Calculated properties

RbMgSb in P4/nmm | DFT (LDA) | c13 16.04 GPa | c33 38.55 GPa | c44 9.75 GPa | Poisson's ratio (Hill) 0.262 | longitudinal wave speed c_L in a polycrystal 3.362 km/s | aggregate shear-wave velocity V_S 1.911 km/s
AuRhO2 in R-3m | DFT (LDA) | Debye temperature derived from elastic moduli 310.3 K
SnGe2Pb2 in Imm2 | r2SCAN+SOC | heat of formation 0.17 eV per atom
Ba4N2HBr in R-3m, ε_biax = -1.5% in the (0001) plane | DFT-PBEsol | E_strain 2.862 meV atom⁻¹ | mean in-plane stress σ_∥ (positive = tensile) -1.216 GPa